First-principles data

InGa2Se3 [Cm], gap: HSE06, wavelength: 589, thickness: 500; r2SCAN with spin-orbit coupling, by independent particles and with the shift to HSE06's gap, where absorption reaches 1 per μm; photon energy at which the absorption coefficient reaches 1 μm⁻¹ with spin-orbit coupling: 1.48 eV
HfZrO2Se2 [R3], gap: HSE06, wavelength: 589, thickness: 500; r2SCAN with spin-orbit coupling, by independent particles and with the shift to HSE06's gap, where absorption reaches 1 per μm (remark: by direct transitions alone, 0.55 eV above the indirect gap); photon energy at which the absorption coefficient reaches 1 μm⁻¹ with spin-orbit coupling: 3.49 eV
Ge2ICl3 [Cm], gap: HSE06, wavelength: 589, thickness: 500; r2SCAN with spin-orbit coupling, by independent particles and with the shift to HSE06's gap, where absorption reaches 1 per μm; photon energy at which the absorption coefficient reaches 1 μm⁻¹ with spin-orbit coupling: 1.66 eV
KSbBr4 [Pnna], gap: HSE06, wavelength: 589, thickness: 500; r2SCAN with spin-orbit coupling, by independent particles and with the shift to HSE06's gap, where absorption reaches 1 per μm; photon energy at which the absorption coefficient reaches 1 μm⁻¹ with spin-orbit coupling: 3.46 eV
Ba2HfS4 [I4/mmm], gap: HSE06, wavelength: 589, thickness: 500; r2SCAN with spin-orbit coupling, by independent particles and with the shift to HSE06's gap, where absorption reaches 1 per μm (remark: by direct transitions alone, 0.25 eV above the indirect gap); photon energy at which the absorption coefficient reaches 1 μm⁻¹ with spin-orbit coupling: 1.87 eV
Cs2SBr4 [P4/mmm], gap: HSE06, wavelength: 589, thickness: 500; r2SCAN with spin-orbit coupling, by independent particles and with the shift to HSE06's gap, where absorption reaches 1 per μm (remark: 0.76 eV above the gap); photon energy at which the absorption coefficient reaches 1 μm⁻¹ with spin-orbit coupling: 3.55 eV
CaAc2HfS6 [P2_1/c], gap: HSE06, wavelength: 589, thickness: 500; r2SCAN with spin-orbit coupling, by independent particles and with the shift to HSE06's gap, where absorption reaches 1 per μm; photon energy at which the absorption coefficient reaches 1 μm⁻¹ with spin-orbit coupling: 3.25 eV
Sr2Ca2SbBr5 [Immm], gap: HSE06, wavelength: 589, thickness: 500; r2SCAN with spin-orbit coupling, by independent particles and with the shift to HSE06's gap, where absorption reaches 1 per μm; photon energy at which the absorption coefficient reaches 1 μm⁻¹ with spin-orbit coupling: 2.04 eV